Computed values

With r2SCAN, we obtain for the P_Se defect in Cd2GeSe4 (I-4) (1 out of 20) a net magnetic moment of the simulation cell (spin only) of 1 μ_B and a maximum atom-resolved spin moment of 0.445 μ_B.
Calculations on the Sn_Ga defect (site 1 of 2) in barium gallate (Cc) (1 out of 8) with optB88-vdW yield a net magnetic moment of the simulation cell (spin only) of 0.999 μ_B and a maximum atom-resolved spin moment of 0.376 μ_B.
Calculations on the neutral Va_Hf defect (site 2 of 2) in Hf2TiGeO8 (P2) (cell size N_atoms = 36) with r2SCAN+D3(BJ)-ATM yield a net magnetic moment of the simulation cell (spin only) of 4 μ_B and a maximum atom-resolved spin moment of 1.147 μ_B.
With rVV10, we obtain for the H_O defect (site 3 of 3) in beta-selenium dioxide (1 out of 16) a net magnetic moment of the simulation cell (spin only) of 1 μ_B and a maximum atom-resolved spin moment of 0.184 μ_B.
With r2SCAN, we obtain for the P_O defect (site 1 of 14) in lanthanum disilicate (P1) (1 out of 28) a net magnetic moment of the simulation cell (spin only) of 1 μ_B and a maximum atom-resolved spin moment of 0.384 μ_B.
Calculations on Ti substituting for Zr in Ba2ScZrO6 (Fm-3m) (1 in 4) with MS0 yield a net magnetic moment of the simulation cell (spin only) of 0.000 μ_B and a maximum atom-resolved spin moment of 0.000 μ_B.
Calculations on a neutral V vacancy in Na2NiVF7 (Imma) (44-atom cell) with r2SCAN (remark: not the ground state; doubtful: two programs disagree under PBEsol) yield a net magnetic moment of the simulation cell (spin only) of 11 μ_B.
With r2SCAN, we obtain for the neutral Va_Mg defect in BaMgPF (P4/nmm) (cell size N_atoms = 64) a net magnetic moment of the simulation cell (spin only) of 2 μ_B and a maximum atom-resolved spin moment of 0.259 μ_B.
With r2SCAN, we obtain for the N_O defect (site 2 of 5) in monoclinic gadolinium oxyorthosilicate (1 out of 20) a net magnetic moment of the simulation cell (spin only) of 57 μ_B and a maximum atom-resolved spin moment of 6.806 μ_B.
Calculations on Sn substituting for Ga (site 2 of 8) in Ga8Se5S3 (P3m1) (1 in 24) with Hartree-Fock (remark: doubtful) yield a net magnetic moment of the simulation cell (spin only) of 1 μ_B.
Calculations on the Nb_In defect in WZ indium phosphide (1 out of 18) with PBEsol (remark: doubtful: the moment doesn't fit the electron count, so bands are partly filled on this k-mesh) yield a net magnetic moment of the simulation cell (spin only) of 1.75 μ_B and a maximum atom-resolved spin moment of 0.893 μ_B.
Calculations on the Br_Se defect (site 1 of 2) in Li2BaSiSSe3 (Cm) (1 out of 12) with revTPSS yield a net magnetic moment of the simulation cell (spin only) of 1 μ_B and a maximum atom-resolved spin moment of 0.263 μ_B.
With PBEsol, we obtain for the neutral Sn_i defect in TiSn3S8 (R-3m) (cell size N_atoms = 24) (remark: doubtful) a net magnetic moment of the simulation cell (spin only) of 0.196 μ_B and a maximum atom-resolved spin moment of 0.047 μ_B.
With PBEsol, we obtain for a substitutional vanadium impurity at the Cu site in chalcopyrite copper gallium telluride (I-42d) (1 out of 10) a net magnetic moment of the simulation cell (spin only) of 3.926 μ_B and a maximum atom-resolved spin moment of 2.638 μ_B.
With r2SCAN+rVV10, we obtain for the neutral Va_Ge defect in half-Heusler NbCoGe (cell size N_atoms = 48) a net magnetic moment of the simulation cell (spin only) of 2 μ_B and a maximum atom-resolved spin moment of 0.128 μ_B.
With LDA, we obtain for the neutral Va_In defect (site 2 of 2) in Sc3In3Ga2N8 (P2/m) (cell size N_atoms = 32) (remark: doubtful: the moment doesn't fit the electron count, so bands are partly filled on this k-mesh) a net magnetic moment of the simulation cell (spin only) of 0.652 μ_B and a maximum atom-resolved spin moment of 0.069 μ_B.
With r2SCAN+rVV10, we obtain for the neutral Cu_i defect in PtNi3O6 (R3) (cell size N_atoms = 40) (remark: doubtful) a net magnetic moment of the simulation cell (spin only) of 1 μ_B and a maximum atom-resolved spin moment of 1.644 μ_B.
Calculations on the neutral Ti_Sc defect in LiScTi2O6 (Pmc2_1) (cell size N_atoms = 40) with r2SCAN yield a net magnetic moment of the simulation cell (spin only) of 1 μ_B and a maximum atom-resolved spin moment of 0.681 μ_B.
Calculations on a neutral Ge vacancy (site 3 of 3) in Ti4Pt4Ge3Si (R3m) (36-atom cell) with PBEsol (remark: doubtful) yield a net magnetic moment of the simulation cell (spin only) of 0.444 μ_B and a maximum atom-resolved spin moment of 0.068 μ_B.
With BEEF-vdW, we obtain for the neutral Li_i defect in trivanadium heptoxide (Pmmn) (cell size N_atoms = 40) a net magnetic moment of the simulation cell (spin only) of 5 μ_B and a maximum atom-resolved spin moment of 0.615 μ_B.
With r2SCAN+D3(BJ), we obtain for H substituting for O in delafossite YCuO2 (R-3m) (1 in 14) (remark: doubtful: the moment doesn't fit the electron count, so bands are partly filled on this k-mesh) a net magnetic moment of the simulation cell (spin only) of 0.556 μ_B and a maximum atom-resolved spin moment of 0.012 μ_B.
Calculations on a neutral N vacancy (site 2 of 8) in Sc3InAl4N8 (Pm) (48-atom cell) with LDA yield a net magnetic moment of the simulation cell (spin only) of 0.987 μ_B and a maximum atom-resolved spin moment of 0.256 μ_B.
With r2SCAN, we obtain for a neutral Nb vacancy (site 1 of 3) in TaNb3O10 (P1) (28-atom cell) a net magnetic moment of the simulation cell (spin only) of 1 μ_B and a maximum atom-resolved spin moment of 0.419 μ_B.
Calculations on the Sb_S defect (5-fold site) in SrSnS3 (Cmcm) (1 out of 18) with r2SCAN yield a net magnetic moment of the simulation cell (spin only) of 1 μ_B and a maximum atom-resolved spin moment of 0.414 μ_B.